Q: What does DFT (r2SCAN) give for wurtzite AlN alloyed with Sr and Ti at 4.17% and 4.17% of the cation sites, respectively (stress-free, one quasi-random Al44Sr2Ti2N48 cell)?
A: The ε⊥^S (static, E ⊥ c) is 8.52 and the εzz (static, z ∥ c) at constant strain is 10.80.

Task: estimate the hybrid DFT (HSE06) result for wurtzite GaN alloyed with Be at 4.17% of the metal sites and O at 4.17% of the non-metal sites (stress-free, one quasi-random Ga46Be2N46O2 cell) (remark: not checked against measurements).
Answer: ε⊥^S (static, E ⊥ c) 9.45 and εzz (static, z ∥ c) at constant strain 10.26

Q: What does r2SCAN+rVV10 give for wurtzite-type GaN with yttrium substituted on 41.7% of the cation sites (stress-free, one quasi-random Ga28Y20N48 cell) (remark: not checked against measurements)?
A: The ε⊥^S (static, E ⊥ c) is 12.17 and the εzz (static, z ∥ c) at constant strain is 15.26.

Task: estimate the DFT (PBEsol) result for wurtzite Al0.75Sc0.25N alloyed with Mg and Zr at 2.08% and 2.08% of the cation sites, respectively (stress-free, one quasi-random Al34Sc12ZrMgN48 cell).
Answer: ε⊥^S (static, E ⊥ c) 9.79 and εzz (static, z ∥ c) at constant strain 13.20